* interstitial C at the asymmetric 52.2° grain boundary (3 -4 0)/(2 -11 10) (Σ75) in bcc Mo, site ranked 102 of 140 from the most stable by a learned potential, 0.67 solute atoms per nm²: r2SCAN minimum C-Mo distance 1.98 Å, Bader charge of the C solute -1.57 e, V_Vor of solute C 9.1 Å^3